First-principles data

compound, space group, system, theory, mean atomic volume [Å^3/atom]
BAlSbAs, Pm, periodic 1/1 multilayer, LDA, 20.1
Zn4S2TeSe, P-4m2, periodic 3/3 multilayer, SevenNet-l3i5 (machine-learned potential), 23.3